Computed values

Crystal  System  Functional  Remark  Mean effective coordination number (ECoN) of Ca  Average Ca bond length [Å]  Average Bader charge of Ca [e]  Shortest Ca–vacancy distance d(Ca–V_O) [Å]  Average change in host bond vectors far from the dopant sites [Å]
free-standing HfO2 slab (parent phase: monoclinic P21/c, orientation: (-111), cation layers: 6)  bare, doped with 1 Ca for Hf and 1 O vacancy per 44 Å² cell, dopants in the outermost cation layer  r2SCAN+rVV10  not checked against measurements  4.9  2.305  1.61  2.06  0.01